| Crystal | Space group | Method | Electronic DOS at the Fermi energy [per eV per atom] |
|---|---|---|---|
| Zr3PtP | Cmcm | r2SCAN | 0.46 |
| La₂Ge (lanthanum germanide) | #189 | r2SCAN | 0.70 |
| La₆CoPtAu₂ intermetallic | #14 | r2SCAN | 1.05 |
| Fe₃AlC (iron aluminum carbide) | #166 | r2SCAN | 0.64 |
| BaPd₂Zn₂ intermetallic | #139 | r2SCAN | 0.33 |
| LuCoGe2 | Cmcm | r2SCAN | 0.40 |
| Mg₅Au₂Sn₂ intermetallic | #64 | r2SCAN | 0.31 |
| YAgIn | P63/mmc | r2SCAN | 0.56 |
| Sr₂RhC₂ (strontium rhodium carbide) | #164 | r2SCAN | 0.56 |
| YScAgAu | P4mm | r2SCAN | 0.62 |
| Na11Li5Ba14N6 | F-43m | r2SCAN | 0.46 |
| DyHg₂ intermetallic | #191 | r2SCAN | 0.51 |
| Hf₃Re₂Zn intermetallic | #123 | r2SCAN | 0.58 |
| SrRu₂Zn₂C (strontium ruthenium zinc carbide) | #123 | r2SCAN | 0.40 |
| Hf2Ga3Al3 | Pmmm | r2SCAN | 0.41 |
| PdPtAg₄ intermetallic | #47 | r2SCAN | 0.27 |